Simulation summary

crystal & case & functional & remark & BE(O 1s) relative to E$_{vac}$ of the surface prior to adsorption (single-line experimental calibration) [eV] & O 1s binding energy shift relative to the substrate peak [eV] & O 1s CLS in the initial-state approximation, relative to the substrate peak [eV] & relaxation contribution to the O 1s chemical shift with respect to the substrate peak [eV] \\
\hline
amorphous HfO$_{2}$ with 6.7 F atoms/nm² & O atom (bonded to H and C, and to Hf of the surface; donating an H bond to F) of intact adsorbed EtOH, surface coverage 0.84 nm⁻² & r2SCAN ΔSCF on r2SCAN+rVV10 geometries & its lab check passed, but had no case like this; one small patch, and a learned potential made the glass; the surface is metastable, as it has a lower form; a bond of the surface opens & 539.25 & 3.62 & 1.98 & 1.64 \\